At the r²SCAN+rVV10 level, Cs2CeI6 (space group Fm-3m) shows a Cs 5p orbital occupancy per atom of 6.0, a Cs 5p-band center vs. VBM (occupied states) of -7.50 eV, a Ce 5d orbital occupancy per atom of 2.2, a Ce 4f orbital occupancy per atom of 1.1, a Ce 4f-band center vs. VBM (occupied states) of -0.66 eV and an I 5p orbital occupancy per atom of 5.3.